Computed values

At the DFT (r2SCAN) level, an O atom (bonded to 1 Ga and 2 Zn at 1.78 to 1.97 Å) in amorphous In-Ga-Zn-O (In:Ga:Zn = 2:1:3) (no defects, quench #7) (remark: such values missed their lab check; a learned potential made the glass) shows a ¹⁷O quadrupole coupling C_Q (eQV_zz/h) of 5.20 MHz and a quadrupolar asymmetry parameter η_Q of 0.65.
At the DFT (r2SCAN) level, an O atom (of a hydroxyl; neighbours Ga at 1.87 Å (which has 4 O), Ga at 2.03 Å (5 O); H at 0.971 Å; 0.97 Å from the defect) at interstitial H (charge -1; as a hydroxyl; nearest metals Ga at 2.4 Å, Ga at 2.6 Å, Ga at 2.8 Å, Ga at 2.9 Å and Ga at 3.1 Å) in amorphous Ga-Zn oxide (Ga:Zn = 2:1) (remark: such values missed their lab check; a learned potential made the glass; metals trap two of the electrons) shows a ¹⁷O quadrupole coupling C_Q (eQV_zz/h) of -6.49 MHz and a quadrupolar asymmetry parameter η_Q of 0.84.
At the LAK on r2SCAN geometries level, an O atom (neighbours Ga at 1.80 Å (which has 4 O), In at 2.09 Å (5 O), In at 2.15 Å (5 O); 3.24 Å from the defect) at an O vacancy (charge +2; the missing O was bonded to 2 Ga and 1 Zn; nearest metals Ga at 1.7 Å, Ga at 2.3 Å, Zn at 2.5 Å, Ga at 3.4 Å and Zn at 3.7 Å) in amorphous In-Ga-Zn oxide (In:Ga:Zn = 2:3:1) (remark: such values missed their lab check; a learned potential made the glass; includes a lasting rearrangement of the glass) shows a ¹⁷O quadrupole coupling C_Q (eQV_zz/h) of 4.85 MHz and a quadrupolar asymmetry parameter η_Q of 0.74.
At the DFT (r2SCAN) level, an O atom (bonded to 3 Ga; 2.96 Å from the defect) at an O vacancy holding one H (charge +1; as H on metal; the missing O was bonded to 2 Ga and 1 Zn; nearest metals Ga at 1.6 Å, Zn at 2.3 Å, Ga at 2.8 Å, Ga at 2.8 Å and Ga at 3.2 Å) in a-GaZnO (Ga:Zn = 5:1) (remark: such values missed their lab check; a learned potential made the glass) shows a ¹⁷O quadrupole coupling C_Q (eQV_zz/h) of 5.42 MHz and a quadrupolar asymmetry parameter η_Q of 0.32.
According to DFT (r2SCAN), an O atom (bonded to 2 Ga and 1 Zn at 1.83 to 1.97 Å) in amorphous Ga-Zn oxide (Ga:Zn = 1:1) (defect-free, quenched sample 7) (remark: such values missed their lab check; a learned potential made the glass) has a ¹⁷O quadrupole coupling C_Q (eQV_zz/h) of 5.77 MHz and a quadrupolar asymmetry parameter η_Q of 0.20.
According to LAK on r2SCAN geometries, an O atom (neighbours Ga at 1.82 Å (which has 4 O), Zn at 1.92 Å (4 O), In at 2.15 Å (5 O); 2.73 Å from the defect) at an O vacancy with one H 2.3 Å away (charge -1; as H on metal; the missing O was bonded to 1 Ga and 3 Zn; the metals nearest to the vacant site are Ga at 1.5 Å, Zn at 1.7 Å, Zn at 1.7 Å, Zn at 2.6 Å and In at 3.4 Å) in amorphous In-Ga-Zn-O (In:Ga:Zn = 1:3:6) (remark: such values missed their lab check; a learned potential made the glass; metals trap two of the electrons, and in HSE06 such forms are almost never as stable as charge +1) has a ¹⁷O quadrupole coupling C_Q (eQV_zz/h) of 4.07 MHz and a quadrupolar asymmetry parameter η_Q of 0.23.
According to HSE06 on r2SCAN geometries, an O atom (bonded to 1 In and 2 Ga; to 1 In, 2 Ga and 1 Zn without the defect; 2.12 Å from the defect) at an O vacancy holding one H (charge +1; as H on metal; the missing O was bonded to 1 In and 2 Ga; nearest metals Ga at 1.8 Å, Ga at 2.2 Å, In at 3.3 Å, In at 3.4 Å and Ga at 3.5 Å) in amorphous In-Ga-Zn-O (In:Ga:Zn = 1:2:1) (remark: such values missed their lab check; a learned potential made the glass) has a ¹⁷O quadrupole coupling C_Q (eQV_zz/h) of -4.09 MHz.
According to LAK on r2SCAN geometries, an O atom (bonded to 2 In and 1 Ga; 2.86 Å from the defect) at interstitial H (charge -1; as a hydroxyl; nearest metals In at 2.4 Å, In at 2.7 Å, In at 2.7 Å, In at 3.0 Å and Ga at 3.2 Å) in amorphous In-Ga-Zn-O (In:Ga:Zn = 3:1:1) (remark: such values missed their lab check; a learned potential made the glass; the structure isn't a minimum in HSE06; it may ionize in a larger cell; metals trap two of the electrons, and in HSE06 such forms are almost never as stable as charge +1; the sign means little, as η is near 1) has a ¹⁷O quadrupole coupling C_Q (eQV_zz/h) of -4.21 MHz.
According to HSE06 on r2SCAN geometries, an O atom (bonded to 1 In and 3 Ga; to 1 In and 2 Ga without the defect; 3.66 Å from the defect) at an O vacancy holding one H (charge +1; as H on metal; the missing O was bonded to 4 Ga; nearest metals Ga at 1.9 Å, Ga at 2.2 Å, Ga at 2.3 Å, Ga at 2.5 Å and Ga at 3.3 Å) in amorphous In-Ga oxide (In:Ga = 1:5) (remark: such values missed their lab check; a learned potential made the glass; the sign means little, as η is near 1) has a ¹⁷O quadrupole coupling C_Q (eQV_zz/h) of 1.70 MHz.
At the DFT (r2SCAN) level, an O atom (bonded to 4 In at 2.19 to 2.34 Å) in amorphous In-Zn oxide (In:Zn = 2:1) (defect-free, quenched sample 6) (remark: such values missed their lab check; a learned potential made the glass) shows a ¹⁷O quadrupole coupling C_Q (eQV_zz/h) of 2.86 MHz and a quadrupolar asymmetry parameter η_Q of 0.64.
At the HSE06 on r2SCAN geometries level, an O atom (bonded to 2 In and 2 Zn at 1.92 to 2.27 Å) (the lower in coupling of 2 such) in a-InZnO (In:Zn = 1:1) (no defects, quench #7) (remark: such values missed their lab check; a learned potential made the glass) shows a ¹⁷O quadrupole coupling C_Q (eQV_zz/h) of 1.96 MHz.
At the LAK on r2SCAN geometries level, an O atom (bonded to 3 In; 3.69 Å from the defect) at an O vacancy holding one H (charge +1; as H on metal; the missing O was bonded to 2 In, 1 Ga and 1 Zn; nearest metals Ga at 1.9 Å, Zn at 2.1 Å, In at 2.3 Å, In at 2.7 Å and In at 3.2 Å) in amorphous In-Ga-Zn-O (In:Ga:Zn = 3:2:1) (remark: such values missed their lab check; a learned potential made the glass) shows a ¹⁷O quadrupole coupling C_Q (eQV_zz/h) of 4.84 MHz.
At the DFT (r2SCAN) level, an O atom (bonded to 3 In and 1 Ga; 3.37 Å from the defect) at an O vacancy holding two H (charge +2; as one H on metal and a hydroxyl; the missing O was bonded to 4 In; nearest metals In at 2.1 Å, In at 2.3 Å, In at 2.5 Å, In at 2.6 Å and Ga at 3.3 Å) in amorphous In-Ga-Zn-O (In:Ga:Zn = 4:1:1) (remark: such values missed their lab check; a learned potential made the glass) shows a ¹⁷O quadrupole coupling C_Q (eQV_zz/h) of -2.54 MHz and a quadrupolar asymmetry parameter η_Q of 0.71.
According to DFT (r2SCAN), an O atom (bonded to 3 Ga; 3.68 Å from the defect) (the lower in coupling of 2 such) at an O vacancy (charge 0; the missing O was bonded to 4 Ga; nearest metals Ga at 2.0 Å, Ga at 2.1 Å, Ga at 2.3 Å, Ga at 2.3 Å and Ga at 3.1 Å) in amorphous Ga2O3 (remark: such values missed their lab check; a learned potential made the glass) has a ¹⁷O quadrupole coupling C_Q (eQV_zz/h) of 4.96 MHz and a quadrupolar asymmetry parameter η_Q of 0.47.
According to LAK on r2SCAN geometries, an O atom (neighbours Ga at 1.84 Å (which has 4 O), Zn at 1.88 Å (4 O), In at 2.23 Å (4 O); 3.18 Å from the defect) at an O vacancy holding one H (charge -1; as H on metal; the missing O was bonded to 2 In and 1 Ga; nearest metals In at 2.0 Å, In at 2.1 Å, Ga at 2.1 Å, Zn at 2.7 Å and Zn at 3.2 Å) in amorphous In-Ga-Zn-O (In:Ga:Zn = 2:1:1) (remark: such values missed their lab check; a learned potential made the glass; it may ionize in a larger cell; metals trap two of the electrons, and in HSE06 such forms are almost never as stable as charge +1) has a ¹⁷O quadrupole coupling C_Q (eQV_zz/h) of 4.18 MHz and a quadrupolar asymmetry parameter η_Q of 0.86.
According to DFT (r2SCAN), an O atom (bonded to 3 In and 1 Ga at 2.06 to 2.31 Å) in amorphous In-Ga-Zn-O (In:Ga:Zn = 10:1:1) (no defects, quench #7) (remark: such values missed their lab check; a learned potential made the glass) has a ¹⁷O quadrupole coupling C_Q (eQV_zz/h) of 1.73 MHz and a quadrupolar asymmetry parameter η_Q of 0.78.
According to DFT (r2SCAN), an O atom (bonded to 2 Ga and 1 Zn at 1.82 to 1.93 Å) in amorphous In-Ga-Zn oxide (In:Ga:Zn = 1:4:1) (defect-free, quenched sample 6) (remark: such values missed their lab check; a learned potential made the glass) has a ¹⁷O quadrupole coupling C_Q (eQV_zz/h) of 5.97 MHz and a quadrupolar asymmetry parameter η_Q of 0.79.
At the LAK on r2SCAN geometries level, an O atom (bonded to 4 In; 2.50 Å from the defect) at interstitial H (charge -1; as a hydroxyl; nearest metals In at 2.5 Å, In at 2.6 Å, In at 2.6 Å, In at 2.7 Å and In at 3.0 Å) in In₂O₃ with an amorphous structure (remark: such values missed their lab check; a learned potential made the glass; it may ionize in a larger cell; metals trap two of the electrons, and in HSE06 such forms are almost never as stable as charge +1; includes a lasting rearrangement of the glass) shows a ¹⁷O quadrupole coupling C_Q (eQV_zz/h) of -1.87 MHz.
According to LAK on r2SCAN geometries, an O atom (bonded to 1 In and 1 Ga; 2.88 Å from the defect) at interstitial H (charge -1; as H on metal; nearest metals Ga at 1.6 Å, In at 1.9 Å, Ga at 2.9 Å, Ga at 3.3 Å and In at 3.6 Å) in a-InGaO (In:Ga = 1:2) (remark: such values missed their lab check; a learned potential made the glass; usually not the lowest form at this charge) has a ¹⁷O quadrupole coupling C_Q (eQV_zz/h) of -5.37 MHz.
At the LAK on r2SCAN geometries level, an O atom (bonded to 1 Ga and 2 Zn; 2.85 Å from the defect) at an O vacancy holding one H (charge +1; as H on metal; the missing O was bonded to 1 Ga and 3 Zn; nearest metals Ga at 1.8 Å, Zn at 2.3 Å, Zn at 2.4 Å, Zn at 2.5 Å and Zn at 3.6 Å) in amorphous Ga-Zn oxide (Ga:Zn = 1:2) (remark: such values missed their lab check; a learned potential made the glass) shows a ¹⁷O quadrupole coupling C_Q (eQV_zz/h) of -4.11 MHz.
According to HSE06 on r2SCAN geometries, an O atom (bonded to 2 In and 2 Ga; 2.66 Å from the defect) at an O vacancy holding one H (charge +1; as H on metal; the missing O was bonded to 2 In and 1 Ga; nearest metals Ga at 1.9 Å, In at 2.3 Å, In at 2.6 Å, In at 3.2 Å and In at 3.4 Å) in a-InGaO (In:Ga = 2:1) (remark: such values missed their lab check; a learned potential made the glass; the sign means little, as η is near 1) has a ¹⁷O quadrupole coupling C_Q (eQV_zz/h) of 2.39 MHz.
According to HSE06 on r2SCAN geometries, an O atom (bonded to 1 In, 1 Ga and 2 Zn; 3.78 Å from the defect) at interstitial H (charge +1; as a hydroxyl; nearest metals Zn at 2.3 Å, Ga at 2.4 Å, Zn at 2.5 Å, Ga at 2.6 Å and Zn at 3.1 Å) in amorphous In-Ga-Zn-O (In:Ga:Zn = 1:1:4) (remark: such values missed their lab check; a learned potential made the glass; includes a lasting rearrangement of the glass) has a ¹⁷O quadrupole coupling C_Q (eQV_zz/h) of 3.68 MHz.
According to LAK on r2SCAN geometries, an O atom (bonded to 2 In and 2 Zn; 3.74 Å from the defect) at an O vacancy holding two H (charge +2; as one H on metal and a hydroxyl; the missing O was bonded to 2 In and 1 Zn; nearest metals Zn at 1.9 Å, In at 2.0 Å, In at 2.0 Å, In at 3.2 Å and Zn at 3.9 Å) in a-InZnO (In:Zn = 1:2) (remark: such values missed their lab check; a learned potential made the glass) has a ¹⁷O quadrupole coupling C_Q (eQV_zz/h) of -2.21 MHz.
At the DFT (r2SCAN) level, an O atom (bonded to 4 In; 3.92 Å from the defect) at an O vacancy (charge +2; the missing O was bonded to 4 In; nearest metals In at 2.3 Å, In at 2.7 Å, In at 2.7 Å, In at 2.9 Å and In at 3.5 Å) in a-InZnO (In:Zn = 5:1) (remark: such values missed their lab check; a learned potential made the glass; includes a lasting rearrangement of the glass) shows a ¹⁷O quadrupole coupling C_Q (eQV_zz/h) of -2.20 MHz and a quadrupolar asymmetry parameter η_Q of 0.22.
According to HSE06 on r2SCAN geometries, an O atom (bonded to 1 Ga and 2 Zn at 1.84 to 1.97 Å) in amorphous In-Ga-Zn-O (In:Ga:Zn = 1:1:2) (no defects, quench #7) (remark: such values missed their lab check; a learned potential made the glass) has a ¹⁷O quadrupole coupling C_Q (eQV_zz/h) of 5.18 MHz.
At the DFT (r2SCAN) level, an O atom (bonded to 1 Ga and 2 Zn; 3.67 Å from the defect) at interstitial H (charge +1; as a hydroxyl; nearest metals Ga at 2.3 Å, Zn at 2.3 Å, Zn at 2.7 Å, Ga at 2.8 Å and In at 3.0 Å) in amorphous InGaZnO₄ with a low mass density of 5.53 g cm⁻³ (remark: such values missed their lab check; a learned potential made the glass) shows a ¹⁷O quadrupole coupling C_Q (eQV_zz/h) of 5.92 MHz and a quadrupolar asymmetry parameter η_Q of 0.38.
According to LAK on r2SCAN geometries, an O atom (bonded to 4 Zn; 2.84 Å from the defect) at an O vacancy holding one H (charge -1; as H on metal; the missing O was bonded to 4 Zn; nearest metals Zn at 1.7 Å, Zn at 1.8 Å, Zn at 1.9 Å, Zn at 2.1 Å and Zn at 3.2 Å) in a-InZnO (In:Zn = 1:5) (remark: such values missed their lab check; a learned potential made the glass; it may ionize in a larger cell; metals trap two of the electrons, and in HSE06 such forms are almost never as stable as charge +1) has a ¹⁷O quadrupole coupling C_Q (eQV_zz/h) of -2.97 MHz.
At the LAK on r2SCAN geometries level, an O atom (bonded to 2 Ga and 1 Zn; 2.77 Å from the defect) (the lower in coupling of 2 such) at an O vacancy holding two H (charge 0; as two H on metals; the missing O was bonded to 1 Ga and 3 Zn; nearest metals Zn at 1.6 Å, Ga at 2.0 Å, Zn at 2.2 Å, Zn at 2.3 Å and Ga at 3.3 Å) in amorphous Ga-Zn oxide (Ga:Zn = 1:5) (remark: such values missed their lab check; a learned potential made the glass) shows a ¹⁷O quadrupole coupling C_Q (eQV_zz/h) of 4.60 MHz.
According to DFT (r2SCAN), an O atom (bonded to 3 In and 1 Ga; 3.50 Å from the defect) at an O vacancy (charge +2; the missing O was bonded to 2 In and 1 Ga; nearest metals Ga at 2.3 Å, In at 2.5 Å, In at 2.5 Å, Ga at 2.6 Å and In at 2.9 Å) in a-InGaO (In:Ga = 3:1) (remark: such values missed their lab check; a learned potential made the glass) has a ¹⁷O quadrupole coupling C_Q (eQV_zz/h) of 5.05 MHz and a quadrupolar asymmetry parameter η_Q of 0.57.